Computed values

amorphous InGaZnO4, O atom (bonded to 2 In and 1 Zn; 2.72 Å from the defect) at interstitial H (charge -1; as H on metal; nearest metals Zn at 1.7 Å, Ga at 1.9 Å, In at 3.0 Å, In at 3.3 Å and Zn at 3.4 Å) by r²SCAN (remark: not checked against measurements; a learned potential made the glass; usually not the lowest form at this charge; without the cell's charged background, about 0.2 eV higher per unit of positive charge; with the core hole its sign may differ) -> initial-state ΔBE(O 1s) vs. the O mean in the defect-free film -0.56 eV, initial-state ΔBE(O 1s) vs. the same atom without the defect -0.16 eV